Simulation summary

(2×1)-reconstructed Si(100) surface with each dimer atom capped by one Cl, F atom (bonded to Si of the surface; F-surface Si 1.58 Å; one of 2 alike) of reacted NF3 (split into N (on Si) and 3 × F (on Si)), adsorbed at an areal density of 0.85/nm² | r2SCAN on r2SCAN+rVV10 geometries (remark: other products may be lower) | atoms-in-molecules (AIM) charge on F in the ground state -0.84 e | F Bader charge (core-hole state, incl. hole charge) -0.04 e | extra electrons in the adsorbate's Bader volumes with the core hole relative to the ground state (overestimate of charge transfer) 0.24 | spread of the F 1s initial-state shifts across like atoms (highest minus lowest) 0.07 eV
the gas-phase ligand exchange SiHCl3 + Si2H6 → SiH2Cl2 + SiH3SiH2Cl | PW6B95-D3(BJ)//ωB97X-D3(BJ) (remark: not checked against measurements) | Δ‡H at 298 K (singlet PES, referenced to separated reactants) 167.1 kJ mol⁻¹
interstitial H near the interface of Al2O3 on Si(001), 0.2 Å into the Si from interface 2, the lower (001) face of Si against Al2O3, bonded to 1 O at charge +1, bonded to 1 Si at charge -1, Fermi level at the VBM of Si, against H2 molecules | HISS (remark: one site in one model; not converged with the cell's size; its depth differs with its charge; not checked against measurements) | E_form(q = +1) -0.22 eV
gaseous WI2, name: tungsten diiodide | r2SCAN-D4//ωB97X-D3(BJ) | E(triplet) − E(quintet) 0.91 eV
wurtzite AlN, boron substituting for aluminum adjacent to carbon substituting for nitrogen (B_Al–C_N), minimum-energy configuration at every charge state | DD-r2SCAN (remark: not checked against measurements) | defect relaxation volume for q = 0 -6.2 Å3 | slope of the defect formation energy versus biaxial strain in the (001) plane (tensile positive) for charge state 0 83 meV/% | rate of change of the formation energy with uniaxial-stress tensile strain along [100], q = 0, lowest value over orientations 24 meV/% | dE_f/dε for uniaxial stress ∥ [100] (ε > 0 in tension, q = 0, max. over orientations) 35 meV/%
amorphous phase of In-Ga-Zn-O with 2:2:1 cation stoichiometry, O atom (bonded to 1 In, 1 Ga and 1 Zn at 1.80 to 2.13 Å), melt-quench model no. 6, without defects | HSE06 on r2SCAN geometries (remark: such values missed their lab check; a learned potential made the glass) | C_Q (e²qQ/h) of ¹⁷O 5.30 MHz
gas-phase reaction CuCl(PMe3) → CuCl + PMe3 | a collision-limit estimate on PBE0-D3(BJ) (remark: not checked against measurements) | upper limit of log10 k∞ (k∞ in s⁻¹) at 200 °C -6.9 | upper limit of log10 k∞ (k∞ in s⁻¹) at 300 °C -2.6 | upper limit of log10 k∞ (k∞ in s⁻¹) at 400 °C 0.4
organosilicate glass (SiCOH) with two methyl groups to three Si (modelled as Si27C18O45H54), one NH3 molecule, at one cell's bottleneck, centred 2.18 Å from the nearest atom of the undisturbed glass, closest contact H to H 2.12 Å | r2SCAN on r2SCAN+rVV10 geometries (remark: not checked against measurements; the glass is a bond-switching model) | permeation energy barrier ΔE_perm (top of the easiest pathway through the glass, with the free gas as zero) -0.01 eV | ETS − E_min for diffusion (TS: highest point of the easiest path through the glass, min: lowest-energy site) 0.18 eV